{"formula": "gaseous P(NH2)(NHtBu)2⁺", "case": "doublet, cation of: aminobis(tert-butylamino)phosphine", "xc": "ωB97X-D3(BJ)", "Hirshfeld charge of the phosphorus atom [e]": 0.45, "Hirshfeld charge on the NH2 ligand [e]": 0.12, "Hirshfeld charge on each tert-butylamido ligand [e]": 0.22, "Hirshfeld spin density on P": 0.47, "Hirshfeld ρ_spin(NH2)": 0.14, "Hirshfeld spin population on each tert-butylamido ligand": 0.20}